Simulation summary

amorphous InGaZnO4 of low density (5.24 g/cm³), O atom (bonded to 1 In and 2 Ga; 2.84 Å from the defect) at an O vacancy (charge 0; the missing O was bonded to 2 Ga and 2 Zn; nearest metals Ga at 1.5 Å, Ga at 1.6 Å, Zn at 2.5 Å, Zn at 3.3 Å and Zn at 3.6 Å) by HSE06 on r²SCAN geometries (remark: such values missed their lab check; a learned potential made the glass) → C_Q(¹⁷O) 5.01 MHz